At the PBEsol level, the band of the rock of CH3 bonded to C (mixed with the C-C stretch of CH3 bonded to C; the lower in wavenumber of 2 such; one mode per cell) at the reacting site after the step EtSH → SEt* + H* (EtSH dissociates at a bond to H) on clean W(110) surface (supercell cross-section 1.1 nm²) (remark: not checked against measurements; the product may have lower forms) shows an out-of-plane IR intensity per cell of 7.5 km/mol.